DFT results

[rVV10] C2H6N4Se2 in P21/c, at 4.5 GPa: electron effective mass m* = 1.63 m_0
[DFT-PBEsol] BaPtSi3 in I4mm, -3% biaxial strain in the (001) plane: calculated bandgap energy = 0.00 eV [observed: unstrained BaPtSi3 (BaNiSn3 type, I4mm): band gap 0 eV (a metal, no gap)]
[hybrid DFT (HSE06)] Ga3Ca3Si2SbO14 in P321, -1.5% isotropic strain within the (0001) plane: electron effective mass m* = 0.45 m_0
[rVV10] C7H5P in Pc (remark: doubtful): hole eff. mass (directional harmonic avg.) = 2.511 m_0
[DD-PBE0] iodine pentafluoride (IF5) in Cmc21: calculated smallest valence-to-conduction band gap at the same k-point = 9.440 eV
[DFT (r2SCAN)] Sn3Cd3S4Se2 in C2/m: cell volume per atom = 23.5 A^3/atom
[PET-MAD-S 1.6 (machine-learned potential)] W4SiC in P4/mcc: formation enthalpy = 0.11 eV/atom
[DFT (r2SCAN)] ZnCuTe2 in P3m1: DOS within ~0.2 eV of E_F = 0.488 states/eV per atom, mean carrier speed at the Fermi energy = 4.726 10⁵ m/s
[PET-MAD-S 1.6 (machine-learned potential)] Sn4PbTe5 in R-3m (remark: without LO-TO splitting): highest phonon wavenumber at q = 0 (without LO–TO splitting) = 136 cm^-1
[DFT-PBEsol] Al2La2SrGe4 in P-1, atomic ordering with P-1 symmetry: DOS within ~0.4 eV of E_F = 0.436 states/eV per atom, energy relative to the Cm ordering = -4.591 meV/atom
[DFT (r2SCAN)] BiInTe2 in C2/c: cell volume per atom = 34.8 A^3/atom
[DFT (r2SCAN)] FeCo5Au2N2 in I4/mmm: cell volume per atom = 11.3 A^3/atom